Al2TeSe4 (I4/m) (at 1.5 GPa) was studied in PET-OMat-S (machine-learned potential), where its mean atomic volume equals 26 Å³/atom.
Within PBEsol+DMFT, AuCoSe2 (P63/mmc) is found to have a max. long-lived d moment (PM state) of 0.066 μ_B, a max. instantaneous d moment of 1.299 μ_B and a quasiparticle mass enhancement factor m*/mb of 1.168.
trigonal BaFe2O6 (P-31m) was studied in LAK (remark: not the ground state), where its mean atomic volume equals 14 Å³/atom.
hexagonal CaCuAs (P63/mmc) was studied in r²SCAN, where its E_form equals -1.0 eV/atom.
Within r²SCAN, orthorhombic Hf2SeS (Imma) is found to have a DOS near EF (about ±0.2 eV) of 0.379 states/eV per atom, an arithmetic mean of the Voigt and Reuss shear moduli of 52.52 GPa, a Young's modulus (Voigt–Reuss–Hill average) of 132.1 GPa, a Poisson's ratio (Hill) of 0.257, an aggregate compressional wave velocity VP of 3.949 km/s and a S-wave velocity of the polycrystalline material of 2.258 km/s.
Within rigid-ion Morse (force field), orthorhombic gadolinium scandium oxide is found to have a lowest optical phonon frequency at Γ (imaginary shown as negative) of 68.21 cm-1.
tetragonal Ti3Rh2Pd (P4/mmm) was studied in WC, where its magnetic moment per atom equals 0.0 μB per atom.
trigonal HfPbS3Te (P3m1) (on the lattice of HfSnS3Te) was studied in r2SCAN+rVV10, where its lowest optical phonon frequency at Γ (imaginary shown as negative) equals 18.72 cm-1.
Within SevenNet-l3i5 (machine-learned potential), orthorhombic ZrTiSi2 (Pmc21) is found to have an E_form of -0.8 eV/atom.
Within GGA-PBEsol, monoclinic Ba4P2FBr (P2/m) (remark: doubtful) is found to have a mh* (harmonic average over directions) of 1.857 mₑ.
BaO3 (Aea2) was studied in PBE0+SOC, where its calculated bandgap equals 5.2 eV.
tetragonal RbKLi2Se2 (P4mm) (+3% biaxial strain in the (110) plane) was studied in GGA-PBEsol, where its low-frequency dielectric constant equals 9.